Formula & Symmetry & Method & Remark & Formation energy [eV per atom] \\
\hline
orthorhombic Cd$_3$ZnS$_2$Te$_2$ & Pmm2, orthorhombic & rSCAN & doubtful: it includes the strain energy of another functional's geometry & -0.65 \\
monoclinic Sn$_2$HfTe$_6$ & C2/m, monoclinic & HSE06 & doubtful: it includes the strain energy of another functional's geometry & -0.33 \\
rhombohedral NbNi$_3$Si$_4$ & R3, rhombohedral & r2SCAN & - & -0.30 \\
orthorhombic WNbSi & Pmmn, orthorhombic & r2SCAN & - & -0.39 \\
rhombohedral CsClF$_6$ & R$\bar{3}$m, rhombohedral & PBEsol+D3(BJ) & - & -1.43 \\
CsKIn2Pb2 & P4mm & LDA & doubtful: it includes the strain energy of another functional's geometry & -0.23 \\
Y3PS2 & P-3m1 & PBEsol & - & -2.04 \\
AgGaSiSe4 & I-4 & PBEsol & - & -0.42 \\
monoclinic AgLiMgO$_2$ & C2/m, monoclinic & PBEsol & - & -1.47 \\
TlAlO2 & P63/mmc & LAK & - & -2.07 \\
tetragonal NbPt$_3$ & P4/mmm, tetragonal & r2SCAN & - & -0.48 \\
orthorhombic YPtNi & Imma, orthorhombic & PBEsol & - & -0.85 \\
Ca2In4SO7 & R3m & SevenNet-0+D3(BJ) (machine-learned potential) & - & -1.95 \\
cubic Ir$_7$Ga & Fm$\bar{3}$m, cubic & LDA & doubtful: it includes the strain energy of another functional's geometry & -0.06 \\
tetragonal LaNiAl$_3$ & I4mm, tetragonal & PBEsol & - & -0.54 \\
orthorhombic La$_2$Cu$_2$Sn & Cmmm, orthorhombic & PET-OMat-S (machine-learned potential) & - & -0.46 \\
cubic VAg$_3$ & Pm$\bar{3}$m, cubic & HSE06 & - & 0.10 \\
W4SeS3Te4 & Cm & PET-OMAD-S+D3(BJ) (machine-learned potential) & - & -0.45 \\
orthorhombic Fe$_3$Se & Cmcm, orthorhombic & r2SCAN & - & 0.10 \\
orthorhombic YAl$_3$Si$_2$O$_{10}$ & Pnn2, orthorhombic & r2SCAN & - & -3.19 \\
tetragonal YCuOSe & P4/nmm, tetragonal & HSE06 & - & -2.21 \\
tetragonal Ca$_2$Pd & I4/mmm, tetragonal & LDA & - & -0.50 \\
triclinic K$_2$LiInBr$_2$Cl$_4$ & P1, triclinic & vdW-DF3-opt1 & doubtful: it includes the strain energy of another functional's geometry & -1.71 \\
orthorhombic Ti$_3$Sn & - & AM05 & doubtful: it includes the strain energy of another functional's geometry & -0.34 \\
tetragonal Sc$_2$PSb & P4/mmm, tetragonal & PBEsol & - & -1.14 \\
orthorhombic TiLiB & Cmcm, orthorhombic & HSE06 & - & -0.40 \\
rhombohedral InGa$_3$AsSb$_3$ & R3m, rhombohedral & r2SCAN & - & -0.23 \\
Cs3As & Fm-3m & MS0 & - & -0.27 \\
tetragonal ZrTaAg & P4/nmm, tetragonal & r2SCAN & - & -0.05 \\
tetragonal CaAlAs & I4/mmm, tetragonal & PET-OMAD-S (machine-learned potential) & - & -0.71 \\
LuTi2InC & P4/mmm & HSE06 & - & -0.55 \\
SrYNO & P4/mmm & r2SCAN & - & -2.36 \\